Calculated properties

When mullite-type Bi2Fe4O9 is calculated with r2SCAN+U and PBEsol+U, the wavenumber ν̃ of the most intense IR line is 337 cm⁻¹, the intensity of the strongest infrared line is 2156 km/mol, the infrared intensity sum is 14557 km/mol and the highest polar LO phonon frequency is 831 cm⁻¹.

When ZnBeS2 in No. 33 is calculated with r²SCAN, the wavenumber ν̃ of the most intense IR line is 526 cm⁻¹, the intensity of the strongest infrared line is 352 km/mol, the infrared intensity sum is 1743 km/mol and the highest polar LO phonon frequency is 605 cm⁻¹.

We ran r2SCAN+rVV10 and r2SCAN on ZnInAsSe in No. 160 and found that its wavenumber ν̃ of the most intense IR line is 168 cm⁻¹, its intensity of the strongest infrared line is 269 km/mol, its infrared intensity sum is 777 km/mol and its highest polar LO phonon frequency is 254 cm⁻¹.

When ZnInF3 in No. 63 is calculated with r2SCAN+rVV10 and r2SCAN, the wavenumber ν̃ of the most intense IR line is 194 cm⁻¹, the intensity of the strongest infrared line is 326 km/mol, the infrared intensity sum is 1404 km/mol and the highest polar LO phonon frequency is 455 cm⁻¹.

We ran r²SCAN on Sc6WO12 in No. 148 and found that its wavenumber ν̃ of the most intense IR line is 464 cm⁻¹, its intensity of the strongest infrared line is 5488 km/mol, its infrared intensity sum is 24850 km/mol and its highest polar LO phonon frequency is 771 cm⁻¹.

We ran r2SCAN and HSE06 on mcbirneyite (Cu3V2O8) and found that its wavenumber ν̃ of the most intense IR line is 706 cm⁻¹, its intensity of the strongest infrared line is 3291 km/mol, its infrared intensity sum is 10711 km/mol and its highest polar LO phonon frequency is 986 cm⁻¹.

We ran r2SCAN+rVV10 and r2SCAN on CaAu2GeS4 in I222 and found that its wavenumber ν̃ of the most intense IR line is 268 cm⁻¹, its intensity of the strongest infrared line is 528 km/mol, its infrared intensity sum is 1687 km/mol and its highest polar LO phonon frequency is 390 cm⁻¹.

When CaAg2S2 in No. 164 is calculated with r²SCAN, the wavenumber ν̃ of the most intense IR line is 201 cm⁻¹, the intensity of the strongest infrared line is 1011 km/mol, the infrared intensity sum is 1653 km/mol and the highest polar LO phonon frequency is 293 cm⁻¹.